DFT results

Q: What does hybrid DFT (HSE06) give for the complex formed by a substitutional Pt dopant and a substitutional N dopant (Pt_Si–N_Si) in Si (charge 0, spin 1/2, about C1 symmetry, nucleus: Si with 4 Si at 2.35 to 2.37 Å, 3.83 Å from the atom with the most spin) (remark: this charge is never the stable one)?
A: The net spin on the atom (in its Voronoi cell) is 0.044 electrons, the net s spin on the atom (in its PAW sphere) is 0.004 electrons, the net p spin on the atom (in its PAW sphere) is 0.012 electrons and the net d spin on the atom (in its PAW sphere) is 0.002 electrons.